{"formula": "Si: silicon with 1 B, 1 P and 1 H added, and 1 Si removed, in charge state +1, structure c67777", "xc": "PBEsol", "relative energy (starting structure = 0) [eV]": -0.24}